Simulation summary

When RbCN (Pmmn) is calculated with GGA-PBEsol, the V/N is 25.6 Å^3/atom.